Compound, Case, Method, Remark, ¹⁷O quadrupolar coupling constant C_Q [MHz]
"a-InGaZnO4 (low density, 5.53 g/cc)", "O atom (bonded to 1 In and 2 Ga at 1.84 to 2.09 Å), sample 6, generated by quenching, no defect introduced", LAK on r²SCAN geometries, such values missed their lab check; a learned potential made the glass, 5.21